Fm-3m YB12(110) on Fm-3m LiI(110) | r2SCAN+rVV10 | minimum distance across the interface d_min 2.17 Å | interface dipole -0.68 eV
orthorhombic Ni2Ge (001) on rhombohedral GeTe (11-20) | r2SCAN+rVV10 | minimum distance across the interface d_min 2.30 Å | interface dipole 0.02 eV
monoclinic Co2Al9 (001) on orthorhombic SiS2 (010) | r2SCAN+rVV10 | minimum distance across the interface d_min 2.16 Å | interface dipole 0.63 eV
tetragonal CuMnAs (110) on 4H SiC (0001)A | r2SCAN+rVV10 | minimum distance across the interface d_min 1.84 Å | interface dipole -1.75 eV
P6422 TaSi2(10-10) on P-3m1 AgScSe2(10-10) | r2SCAN+rVV10 | minimum distance across the interface d_min 2.43 Å | interface dipole -1.67 eV
cubic Ir (100) on tetragonal Ba2HfS4 (101) | r2SCAN+rVV10 | minimum distance across the interface d_min 2.32 Å | interface dipole 2.38 eV
B2 ErMg (110) on monoclinic BiSe2 (100) | r2SCAN+rVV10 | minimum distance across the interface d_min 2.61 Å | interface dipole -1.69 eV
hexagonal Nb3Se4 (10-10) on rhombohedral KLaTe2 (10-14) | r2SCAN+rVV10 | minimum distance across the interface d_min 2.77 Å | interface dipole 0.06 eV